Calculated properties

* gas-phase reaction NbF₅ + N₂H₄ → Nb(NH₂NH)F₄ + HF: ωB97X-D3(BJ) entropy of activation at 298 K and 1 bar (singlet pathway, from separated reactants) -179.2 J/(mol K), zero-point energy of the singlet transition state relative to the separated reactants 2.2 kJ mol⁻¹
* NbF₅ + SiH₄ → Nb(SiH₃)F₄ + HF (silylation, gas phase): ωB97X-D3(BJ) entropy of activation at 298 K and 1 bar (singlet pathway, from separated reactants) -139.2 J/(mol K), zero-point energy of the singlet transition state relative to the separated reactants 0.8 kJ mol⁻¹
* ligand redistribution WCl₆(g) + Si₂H₆(g) → WHCl₅(g) + SiH₃SiH₂Cl(g): ωB97X-D3(BJ) entropy of activation at 298 K and 1 bar (singlet pathway, from separated reactants) -150.8 J/(mol K), zero-point energy of the singlet transition state relative to the separated reactants 7.3 kJ mol⁻¹
* gas-phase reaction Si(CH3)3(N(CH3)2) + B(OH)(OSiH3)2 → Si(CH3)3(OB(OSiH3)2) + HN(CH3)2, second reactant: a molecular model of boron's hydroxyl; surface modeled: silica: ωB97X-D3(BJ) entropy of activation at 298 K and 1 bar (singlet pathway, from separated reactants) -197.2 J/(mol K), zero-point energy of the singlet transition state relative to the separated reactants 8.6 kJ mol⁻¹
* oxidative addition reaction Mo(CO)₅ + SiH₂Cl₂ → MoH(SiHCl₂)(CO)₅ in the gas phase: ωB97X-D3(BJ) (ωB97X-V for some structures) entropy of activation at 298 K and 1 bar (singlet pathway, from separated reactants) -176.2 J/(mol K), zero-point energy of the singlet transition state relative to the separated reactants 2.1 kJ mol⁻¹
* oxidative addition reaction CuCl + SiH₂Cl₂ → Cu(SiH₂Cl)Cl₂ in the gas phase: ωB97X-D3(BJ) ΔS‡(298 K, 1 bar) from separated reactants on the triplet surface -128.5 J/(mol K), zero-point energy contribution to the activation enthalpy relative to the separated reactants on the triplet pathway -0.4 kJ mol⁻¹
* O-atom transfer WOCl₄(g) + CO(g) → WCl₄(g) + CO₂(g): ωB97X-D3(BJ) entropy of activation at 298 K and 1 bar (singlet pathway, from separated reactants) -151.6 J/(mol K), zero-point energy of the singlet transition state relative to the separated reactants 6.1 kJ mol⁻¹
* the gas-phase protolysis Ru(C2H5)Cp(CO)2 + N2H4 → Ru(NH2NH)(C2H5)(CO)2 + CpH: ωB97X-D3(BJ) entropy of activation at 298 K and 1 bar (singlet pathway, from separated reactants) -182.7 J/(mol K), zero-point energy of the singlet transition state relative to the separated reactants -8.2 kJ mol⁻¹
* the gas-phase oxygen transfer CrO2Cl2 + CO → CrOCl2 + CO2: ωB97X-D3(BJ) (remark: spin-contaminated) entropy of activation at 298 K and 1 bar (singlet pathway, from separated reactants) -124.8 J/(mol K), zero-point energy of the singlet transition state relative to the separated reactants 0.0 kJ mol⁻¹
* the gas-phase addition VOCl3 + SiH4 → VH(SiH3O)Cl3: ωB97X-D3(BJ) entropy of activation at 298 K and 1 bar (singlet pathway, from separated reactants) -138.7 J/(mol K), zero-point energy of the singlet transition state relative to the separated reactants 6.2 kJ mol⁻¹
* gas-phase reaction MoCp2 + SiH3OH → MoH(OSiH3)Cp2, second reactant: a molecular model of a lone silanol, in its smallest model; surface modeled: silica: ωB97X-D3(BJ) entropy of activation at 298 K and 1 bar (singlet pathway, from separated reactants) -193.2 J/(mol K), zero-point energy of the singlet transition state relative to the separated reactants 1.2 kJ mol⁻¹
* gas-phase reaction Mo(CO)5 + HOSiH2OSiH2OH → MoH(OSiH2OSiH2OH)(CO)5, second reactant: a molecular model of a pair of neighbouring silanols; surface modeled: silica: ωB97X-D3(BJ) entropy of activation at 298 K and 1 bar (singlet pathway, from separated reactants) -179.6 J/(mol K), zero-point energy of the singlet transition state relative to the separated reactants -11.5 kJ mol⁻¹
* gas-phase reaction HfCpCl3 + B(OH)(OSiH3)2 → Hf(OB(OSiH3)2)Cl3 + CpH, second reactant: a molecular model of boron's hydroxyl; surface modeled: silica: ωB97X-D3(BJ) (remark: another of the model's groups binds in the highest saddle, which may lie too low) entropy of activation at 298 K and 1 bar (singlet pathway, from separated reactants) -209.7 J/(mol K), zero-point energy of the singlet transition state relative to the separated reactants -14.5 kJ mol⁻¹
* the gas-phase protolysis MoO2F2 + HCl → MoO2ClF + HF: ωB97X-D3(BJ) entropy of activation at 298 K and 1 bar (singlet pathway, from separated reactants) -141.6 J/(mol K), zero-point energy of the singlet transition state relative to the separated reactants 0.7 kJ mol⁻¹
* the gas-phase oxidative addition Co(CO)3 + SiH2Cl2 → Co(SiH2Cl)Cl(CO)3: ωB97X-D3(BJ) activation entropy ΔS‡ at 298 K and 1 bar for the doublet pathway from isolated reactants -168.9 J/(mol K), ΔZPE‡ (doublet, relative to separated reactants) 2.7 kJ mol⁻¹
* gas-phase protolytic ligand exchange between WCl₅ and CH₃CH(CH₃)OH forming W(CH₃CH(CH₃)O)Cl₄ and HCl: ωB97X-D3(BJ) activation entropy ΔS‡ at 298 K and 1 bar for the doublet pathway from isolated reactants -179.1 J/(mol K), ΔZPE‡ (doublet, relative to separated reactants) -9.7 kJ mol⁻¹
* the gas-phase protolysis Ni(acac)2 + HCl → Ni(acac)Cl + Hacac, Hacac: acetylacetone (enol), acac: acetylacetonate: ωB97X-D3(BJ) (ωB97X-V for some structures) (remark: a ground state's spin is unsure) ΔS‡(298 K, 1 bar) from separated reactants on the triplet surface -142.5 J/(mol K), zero-point energy contribution to the activation enthalpy relative to the separated reactants on the triplet pathway -1.5 kJ mol⁻¹
* the gas-phase ligand exchange RhCl(CO)2 + SiH2I2 → RhI(CO)2 + SiH2ClI: ωB97X-D3(BJ) entropy of activation at 298 K and 1 bar (singlet pathway, from separated reactants) -194.2 J/(mol K), zero-point energy of the singlet transition state relative to the separated reactants 4.4 kJ mol⁻¹
* the gas-phase protolysis MoO2Br2 + (CH3)2NNH2 → MoO2(CH3N(CH3)NH)Br + HBr: ωB97X-D3(BJ) entropy of activation at 298 K and 1 bar (singlet pathway, from separated reactants) -196.3 J/(mol K), zero-point energy of the singlet transition state relative to the separated reactants -1.9 kJ mol⁻¹
* homogeneous gas reaction MoBr₄ + CH₃ → MoBr₃ + CH₃Br (abstraction route): ωB97X-D3(BJ) activation entropy at 298 K and 1 bar (from separated reactants, quartet path) -107.9 J/(mol K), zero-point contribution to the activation enthalpy (from separated reactants, quartet path) 9.9 kJ/mol
* the gas-phase reaction HfCpCl3 + cyclo[OSiH2OSiH2] → Hf(OSiH2OSiH2Cl)CpCl2, second reactant: a molecular model of a siloxane ring of two Si; surface modeled: silica: ωB97X-D3(BJ) entropy of activation at 298 K and 1 bar (singlet pathway, from separated reactants) -189.4 J/(mol K), zero-point energy of the singlet transition state relative to the separated reactants 4.5 kJ mol⁻¹
* gas-phase reaction CoCp(CO) + C6H5OH → CoH(OC6H5)Cp(CO), second reactant: a molecular model of a phenolic hydroxyl; surface modeled: an oxidised carbon mask, or a resist: ωB97X-D3(BJ) ΔS‡(298 K, 1 bar) from separated reactants on the triplet surface -170.2 J/(mol K), zero-point energy contribution to the activation enthalpy relative to the separated reactants on the triplet pathway -12.6 kJ mol⁻¹
* gas-phase oxidative addition Pt(CH3)2(cod) + HI → PtH(CH3)2(cod)I, cod: 1,5-cyclooctadiene: ωB97X-D3(BJ) entropy of activation at 298 K and 1 bar (singlet pathway, from separated reactants) -158.5 J/(mol K), zero-point energy of the singlet transition state relative to the separated reactants 6.3 kJ mol⁻¹
* ligand redistribution WOF₄(g) + Zn(C₂H₅)₂(g) → WO(C₂H₅)F₃(g) + Zn(C₂H₅)F(g): ωB97X-D3(BJ) (ωB97X-V for some structures) entropy of activation at 298 K and 1 bar (singlet pathway, from separated reactants) -182.4 J/(mol K), zero-point energy of the singlet transition state relative to the separated reactants 1.9 kJ mol⁻¹